Ta in place of one Si atom 4.5 Å below the Si-terminated hexagonal MoSi2(10-11) surface / RPBE on rescaled rev-vdW-DF2 geometries (remark: the same calculation in rev-vdW-DF2 missed its lab check on pure metals) / substitution energy of Ta for Si relative to bulk Ta and bulk Si: 1.70 eV
(111) face of platinum with one phosphorus atom incorporated substitutionally in its first atomic layer, P does not stay on-site when relaxed / RPBE on rescaled rev-vdW-DF2 geometries (remark: the same calculation in rev-vdW-DF2 missed its lab check on pure metals) / formation energy of substitutional P at the Pt site relative to PH₃(g) − 3/2 H₂(g) and Pt(s): -0.59 eV / solute segregation energy (zero at the corresponding site 4.6 Å deep, negative where this site is more stable): -0.54 eV
single silicon solute atom on a substitutional site 2.3 Å below the (101̄1) surface of ruthenium / RPBE on rescaled rev-vdW-DF2 geometries (remark: the same calculation in rev-vdW-DF2 missed its lab check on pure metals) / substitution energy of Si for Ru relative to bulk Si and bulk Ru: -0.37 eV / solute segregation energy (zero at the corresponding site 4.4 Å deep, negative where this site is more stable): 0.04 eV
single fluorine solute atom on a substitutional site 2.5 Å below the (110) surface of copper / rev-vdW-DF2 (remark: this method missed its lab check on pure metals) / F-for-Cu substitutional energy with μ(F) = E(HF, gas) − ½E(H₂, gas) and μ(Cu) = E(solid Cu) per atom: 1.73 eV / solute segregation energy (zero at the corresponding site 3.7 Å deep, negative where this site is more stable): -0.11 eV
substitutional In on one Si site 1.9 Å below the Si-terminated PtSi(011) surface, b < a < c setting / BEEF-vdW on rescaled rev-vdW-DF2 geometries (remark: the same calculation in rev-vdW-DF2 missed its lab check on pure metals) / formation energy of substitutional In at the Si site relative to InH₃(g) − 3/2 H₂(g) and Si(s): -1.12 eV / solute segregation energy (zero at the corresponding site 5.1 Å deep, negative where this site is more stable): 0.22 eV
Ni in place of one Nb atom 1.2 Å below the Si-terminated NbSi2(10-12) surface / RPBE on rescaled rev-vdW-DF2 geometries (remark: the same calculation in rev-vdW-DF2 missed its lab check on pure metals) / formation energy of substitutional Ni with respect to elemental solid Nb and ferromagnetic bulk Ni: 0.90 eV / solute segregation energy (zero at the corresponding site 4.1 Å deep, negative where this site is more stable): -1.37 eV
substitutional B on one Si site 5.6 Å below the Si-terminated ZrSi₂(021) surface, axes c < a < b / rev-vdW-DF2 (remark: this method missed its lab check on pure metals) / formation energy of substitutional B at the Si site relative to BH₃(g) − 3/2 H₂(g) and Si(s): -0.46 eV
single hafnium solute atom on a substitutional site 4.4 Å below the (111) surface of iridium / BEEF-vdW on rescaled rev-vdW-DF2 geometries (remark: the same calculation in rev-vdW-DF2 missed its lab check on pure metals) / substitution energy of Hf for Ir relative to bulk Hf and bulk Ir: -2.44 eV
silicon substituted for one iridium atom 0.8 Å beneath the silicon-terminated (011) surface of IrSi, b < a < c setting / BEEF-vdW on rescaled rev-vdW-DF2 geometries (remark: the same calculation in rev-vdW-DF2 missed its lab check on pure metals; metastable, as the impurity lies lower away from the site) / substitution energy of Si for Ir relative to bulk Si and bulk Ir: 1.15 eV
Al_Ru substitutional defect in amorphous Ru₅₀Ti₅₀, arithmetic mean over sites / RPBE on r2SCAN geometries (remark: not checked against measurements; a learned potential made the glass) / substitutional energy with respect to bulk aluminum and bulk ruthenium: -0.43 eV
(100) face of palladium with one phosphorus atom incorporated substitutionally in its first atomic layer / r2SCAN+rVV10 on rescaled rev-vdW-DF2 geometries (remark: the same calculation in rev-vdW-DF2 missed its lab check on pure metals) / formation energy of substitutional P at the Pd site relative to PH₃(g) − 3/2 H₂(g) and Pd(s): -2.10 eV / solute segregation energy (zero at the corresponding site 3.9 Å deep, negative where this site is more stable): -0.89 eV
single tungsten solute atom on a substitutional site 1.2 Å below the (110) surface of rhodium / RPBE on rescaled rev-vdW-DF2 geometries (remark: the same calculation in rev-vdW-DF2 missed its lab check on pure metals) / substitution energy of W for Rh relative to bulk W and bulk Rh: -1.24 eV / solute segregation energy (zero at the corresponding site 5.2 Å deep, negative where this site is more stable): -0.17 eV
Ge in place of one Ti atom 1.3 Å below the Al-terminated γ-TiAl(110) surface, indices of the four-atom cell / RPBE on rescaled rev-vdW-DF2 geometries (remark: the same calculation in rev-vdW-DF2 missed its lab check on pure metals) / substitution energy of Ge for Ti relative to bulk Ge and bulk Ti: -0.15 eV / solute segregation energy (zero at the corresponding site 4.2 Å deep, negative where this site is more stable): -0.31 eV
substitutional I on one Al site 5.3 Å below the Al-terminated Al₃Ta(110) surface / RPBE on rescaled rev-vdW-DF2 geometries (remark: the same calculation in rev-vdW-DF2 missed its lab check on pure metals) / I-for-Al substitutional energy with μ(I) = E(HI, gas) − ½E(H₂, gas) and μ(Al) = E(solid Al) per atom: 4.59 eV
Ir_Al defect 2.5 Å beneath the Al/Sc-terminated (111) surface of Al₃Sc / RPBE on rescaled rev-vdW-DF2 geometries (remark: the same calculation in rev-vdW-DF2 missed its lab check on pure metals) / substitution energy of Ir for Al relative to bulk Ir and bulk Al: -0.86 eV / solute segregation energy (zero at the corresponding site 4.9 Å deep, negative where this site is more stable): 0.11 eV
single silicon solute atom on a substitutional site 1.5 Å below the (100) surface of tungsten / RPBE on rescaled rev-vdW-DF2 geometries (remark: the same calculation in rev-vdW-DF2 missed its lab check on pure metals) / substitution energy of Si for W relative to bulk Si and bulk W: 0.45 eV / solute segregation energy (zero at the corresponding site 4.6 Å deep, negative where this site is more stable): -0.44 eV
F_Si defect 5.1 Å beneath the Si/Ti-terminated (0001) surface of Ti₅Si₃, F does not stay on-site when relaxed / r2SCAN+rVV10 on rescaled rev-vdW-DF2 geometries (remark: the same calculation in rev-vdW-DF2 missed its lab check on pure metals; the slab may have a lower magnetic state; run without spin, though it may be magnetic) / F-for-Si substitutional energy with μ(F) = E(HF, gas) − ½E(H₂, gas) and μ(Si) = E(solid Si) per atom: 2.30 eV
Ru_W substitutional defect in amorphous W₄N, arithmetic mean over sites / r²SCAN (remark: not checked against measurements; a learned potential made the glass) / substitutional energy with respect to bulk ruthenium and bulk tungsten: -0.16 eV
single Si-for-Co substitution 0.1 Å deep in the Co/Si-terminated CoSi(100) slab / BEEF-vdW on rescaled rev-vdW-DF2 geometries (remark: the same calculation in rev-vdW-DF2 missed its lab check on pure metals; the clean slab may be magnetic; run without spin, though it may be magnetic) / formation energy of substitutional Si on the Co site, referenced to solid Si and ferromagnetic solid Co: 0.58 eV
single germanium solute atom on a substitutional site 4.6 Å below the (100) surface of molybdenum / r2SCAN+rVV10 on rescaled rev-vdW-DF2 geometries (remark: the same calculation in rev-vdW-DF2 missed its lab check on pure metals) / substitution energy of Ge for Mo relative to bulk Ge and bulk Mo: 0.37 eV
Ti substituting for one Mo atom at a depth of 2.4 Å in Si-terminated Mo₃Si(110) / RPBE on rescaled rev-vdW-DF2 geometries (remark: the same calculation in rev-vdW-DF2 missed its lab check on pure metals) / substitution energy of Ti for Mo relative to bulk Ti and bulk Mo: -0.58 eV / solute segregation energy (zero at the corresponding site 4.1 Å deep, negative where this site is more stable): 0.17 eV
Zr_Ta substitutional defect in amorphous Ta₃₆Si₁₄N₅₀, arithmetic mean over sites / PBEsol on r2SCAN geometries (remark: not checked against measurements; a learned potential made the glass; only 1 site gave a value) / substitutional energy with respect to bulk zirconium and bulk tantalum: -0.54 eV
Ga_Rh in RhSi(011) (structure type MnP, Si termination, depth 3.3 Å), b < a < c setting / RPBE on rescaled rev-vdW-DF2 geometries (remark: the same calculation in rev-vdW-DF2 missed its lab check on pure metals; a whole plane shifted sideways, so it may depend on the slab's size) / formation energy of substitutional Ga at the Rh site relative to GaH₃(g) − 3/2 H₂(g) and Rh(s): 0.89 eV
Mg replacing one Si atom at a depth of 3.1 Å in Ni-terminated δ-Ni₂Si(100), b < a < c setting / BEEF-vdW on rescaled rev-vdW-DF2 geometries (remark: the same calculation in rev-vdW-DF2 missed its lab check on pure metals; the clean slab may be magnetic) / substitution energy of Mg for Si relative to bulk Mg and bulk Si: 1.40 eV